Calculated properties

formula	space group	system	theory	ionization potential [eV]
Mg2AlO2(BO3)	Pbam	(010) surface	r2SCAN	4.52